First-principles data

Crystal & System & Method & Remark & Result \\
\hline
amorphous Al$_2$O$_3$ on an amorphous In$_3$GaZn$_2$O$_8$ substrate & O vacancy (charge +2; 3.3 Å into the amorphous Al2O3 from the interface; nearest its centre are Al at 2.1 Å, Al at 2.2 Å and O at 2.4 Å) in a stack & PBEsol on HSE06 geometries & atoms' shifts narrowly missed their lab check; one small model of the interface; includes a wider rearrangement of the stack & defect-induced initial-state Al 2p core-level shift for one atom 2.6 Å from the defect center 0.56 eV; defect-induced initial-state Al 2p core-level shift for one atom 2.7 Å from the defect center 0.70 eV; initial-state O 1s core-electron binding energy shift (ΔCEBE) induced by the defect on one atom lying 2.8 Å from its centre, the lower in value of 2 classes at that radius 0.07 eV; defect-induced ΔE$_B$(O 1s) (initial state, one atom 2.8 Å from the defect center, higher of 2 distinct values there) 0.81 eV; defect-induced initial-state O 1s binding-energy shift averaged over 2 atoms 2.9 Å from the defect center 0.50 eV; defect-induced initial-state O 1s core-level shift for one atom 3.0 Å from the defect center 0.30 eV \\
amorphous Al2O3 between Mo(110) electrodes with 6.2 more O per nm² & O vacancy (3.7 Å into the amorphous Al2O3 from the electrode's outer plane; nearest its centre are Al at 1.7 Å, Al at 1.8 Å and Al at 1.9 Å) in a stack & PBEsol on r2SCAN geometries & atoms' shifts narrowly missed their lab check; one small model of the interface; the stack has a lower, rebuilt form & defect-induced initial-state Al 2p core-level shift for one atom 1.7 Å from the defect center -0.08 eV; defect-induced initial-state Al 2p core-level shift for one atom 1.8 Å from the defect center 0.01 eV; defect-induced initial-state Al 2p core-level shift for one atom 1.9 Å from the defect center 0.11 eV; defect-induced initial-state Al 2p core-level shift for one atom 2.5 Å from the defect center -0.01 eV; initial-state O 1s core-electron binding energy shift (ΔCEBE) induced by the defect on one atom lying 2.5 Å from its centre, the lower in value of 2 classes at that radius 0.14 eV; defect-induced ΔE$_B$(O 1s) (initial state, one atom 2.5 Å from the defect center, higher of 2 distinct values there) 0.29 eV \\
amorphous Al2O3 on β-Ga2O3(-201) & O vacancy (charge +2; 2.6 Å into the amorphous Al2O3 from the interface; nearest its centre are Al at 1.7 Å, O at 1.8 Å and O at 2.0 Å) in a stack & PBEsol on HSE06 geometries & atoms' shifts narrowly missed their lab check; one small model of the interface; the glass has partly ordered; includes a wider rearrangement of the stack & defect-induced initial-state Al 2p core-level shift for one atom 3.4 Å from the defect center 0.44 eV; defect-induced initial-state O 1s core-level shift for one atom 3.4 Å from the defect center 0.73 eV; initial-state O 1s core-electron binding energy shift (ΔCEBE) induced by the defect on one atom lying 3.5 Å from its centre, the lower in value of 2 classes at that radius 0.45 eV; defect-induced ΔE$_B$(O 1s) (initial state, one atom 3.5 Å from the defect center, higher of 2 distinct values there) 0.74 eV; defect-induced initial-state Al 2p core-level shift for one atom 3.6 Å from the defect center 0.63 eV \\
Al2O3 on Si(001) & O vacancy (charge 0; 3.8 Å into the amorphous Al2O3 from the interface; nearest its centre are Al at 1.3 Å, Al at 1.5 Å and O at 2.4 Å) in a stack & PBEsol on HSE06 geometries & atoms' shifts narrowly missed their lab check; one small model of the interface; includes a wider rearrangement of the stack & defect-induced initial-state Al 2p core-level shift for one atom 3.1 Å from the defect center -0.37 eV; defect-induced initial-state Al 2p core-level shift for one atom 3.3 Å from the defect center -0.37 eV; defect-induced initial-state Al 2p core-level shift for one atom 3.4 Å from the defect center -0.18 eV; defect-induced initial-state Al 2p core-level shift for one atom 3.7 Å from the defect center 0.07 eV; defect-induced initial-state O 1s core-level shift for one atom 3.8 Å from the defect center -0.05 eV \\
amorphous HfO2 on amorphous Al2O3 & interstitial H (charge -1; 4.7 Å into the amorphous Al2O3 from the interface; nearest its centre are H at 0.0 Å, Al at 1.8 Å and Al at 1.8 Å) in a stack & PBEsol on HSE06 geometries & atoms' shifts narrowly missed their lab check; one small model of the interface & initial-state Al 2p core-electron binding energy shift (ΔCEBE) induced by the defect on one atom lying 1.8 Å from its centre, the lower in value of 2 classes at that radius -0.65 eV; defect-induced ΔE$_B$(Al 2p) (initial state, one atom 1.8 Å from the defect center, higher of 2 distinct values there) -0.18 eV; initial-state O 1s binding-energy shift caused by the defect (one atom 2.4 Å from the defect's centre, the 4th highest in value of 4 sorts there) -0.59 eV; initial-state contribution to the defect-induced O 1s binding-energy shift ΔE$_B$ of an individual atom 2.4 Å from the defect center (algebraically 3rd highest of 4 distinct shifts at that distance) -0.47 eV; initial-state contribution to the defect-induced O 1s binding-energy shift ΔE$_B$ of an individual atom 2.4 Å from the defect center (algebraically 2nd highest of 4 distinct shifts at that distance) -0.33 eV; defect-induced ΔE$_B$(O 1s) (initial state, one atom 2.4 Å from the defect center, highest of 4 distinct values there) 0.13 eV \\
heterostructure of Al$_2$O$_3$ on 4H-SiC with (0001) substrate orientation & O vacancy (charge 0; 2.9 Å into the amorphous Al2O3 from the interface at the Si face (0001) of 4H-SiC; nearest its centre are Al at 1.6 Å, Al at 1.7 Å and Al at 2.2 Å) in a stack & PBEsol on HSE06 geometries & atoms' shifts narrowly missed their lab check; one small model of the interface & defect-induced initial-state Al 2p core-level shift for one atom 3.1 Å from the defect center -0.13 eV; initial-state O 1s core-electron binding energy shift (ΔCEBE) induced by the defect on one atom lying 3.2 Å from its centre, the lower in value of 2 classes at that radius -0.17 eV; defect-induced ΔE$_B$(O 1s) (initial state, one atom 3.2 Å from the defect center, higher of 2 distinct values there) 0.10 eV; defect-induced initial-state O 1s core-level shift for one atom 3.3 Å from the defect center 0.21 eV \\